Computed values

Within DFT (r2SCAN), an O atom (bonded to 1 In and 2 Ga; 2.96 Å from the defect) (the higher in coupling of 2 such) at an O vacancy (charge +2; the missing O was bonded to 1 In, 2 Ga and 1 Zn; nearest metals In at 2.4 Å, Ga at 2.5 Å, Zn at 2.7 Å, Ga at 2.8 Å and Zn at 3.2 Å) in a-InGaZnO (In:Ga:Zn = 1:4:1) (remark: such values missed their lab check; a learned potential made the glass; includes a lasting rearrangement of the glass) is found to have a C_Q (e²qQ/h) of ¹⁷O of 6.30 MHz and an EFG asymmetry parameter η of 0.50.
An O atom (bonded to 2 In, 1 Ga and 1 Zn; 3.72 Å from the defect) at interstitial H (charge -1; as a hydroxyl; nearest metals In at 2.5 Å, In at 2.5 Å, Zn at 2.9 Å, In at 2.9 Å and Zn at 3.0 Å) in a-InGaZnO (In:Ga:Zn = 2:1:3) was studied in DFT (r2SCAN) (remark: such values missed their lab check; a learned potential made the glass; metals trap two of the electrons, and in HSE06 such forms are almost never as stable as charge +1; includes a lasting rearrangement of the glass), where its C_Q (e²qQ/h) of ¹⁷O equals -2.29 MHz and its EFG asymmetry parameter η equals 0.34.
Within DFT (r2SCAN), an O atom (bonded to 3 Ga at 1.89 to 1.98 Å) in amorphous indium-gallium oxide (1:5 In:Ga) (sample 3, generated by quenching, no defect introduced) (remark: such values missed their lab check; a learned potential made the glass) is found to have a C_Q (e²qQ/h) of ¹⁷O of 5.01 MHz and an EFG asymmetry parameter η of 0.48.
An O atom (bonded to 2 Ga and 1 Zn; 2.77 Å from the defect) at an O vacancy (charge +2; the missing O was bonded to 2 Ga and 1 Zn; nearest metals Ga at 1.9 Å, Ga at 2.2 Å, Zn at 2.5 Å, Ga at 3.4 Å and Ga at 3.5 Å) in amorphous gallium-zinc oxide (2:1 Ga:Zn) was studied in LAK on r²SCAN geometries (remark: such values missed their lab check; a learned potential made the glass), where its C_Q (e²qQ/h) of ¹⁷O equals 4.36 MHz.